Q: What does HSE06@PBE give for the neutral Ge(Si) defect (next to 3 Ge and 1 Sn) in Sn2Ge3Si3 (P1) (32-atom host supercell)?
A: The calculated largest eigenvalue gap in the neighborhood of the Fermi level is 0.694 eV and the calculated HOMO-LUMO energy gap ΔE_HL is 0.694 eV.